Calculated properties

We ran DFT (PBEsol) on sodium gold oxide (NaAuO<sub>2</sub>) (Cmcm, orthorhombic) and found that its calculated smallest direct gap is 1.546 eV.

When Y<sub>2</sub>Ni<sub>2</sub>CGe<sub>2</sub> (C2/m, monoclinic) (at 16 GPa) is calculated with DFT (PBEsol), the volume is 14.2 Å³ per atom.

When manganese palladium platinum oxide (MnPdPtO<sub>6</sub>) (P-31m, trigonal) is calculated with revPBE0 (remark: not the ground state), the calculated band gap is 3.02 eV.

When Ca2PbBiO6 (R3) (-0.5% biaxial strain in the (10-10) plane) is calculated with r2SCAN meta-GGA, the volume is 14.6 Å³ per atom.